1. monoclinic Ga2O3, H interstitial defect adjacent to a Li dopant on a Ga site, -1 charge state, 4-fold coordinated Ga site, Cs symmetry: DFT-r2SCAN bond length H-O (at the defect) 0.969 Å, distance H···O (to the nearest acceptor that the defect's H faces) 2.236 Å, mean distance from Li to 2 O neighbours (for the defect's Li) 1.808 Å, net spin moment 0 μB